Simulation summary

Calculations on As_S in orthorhombic HfS3 (Cmcm) (Wyckoff position 8g (0.2, 0.91, 0.25)) with r2SCAN+rVV10 with HSE06 band edges yield a transition level above valence band (0/-1) of 1.20 eV and a transition level below conduction band (0/-1) of 0.59 eV.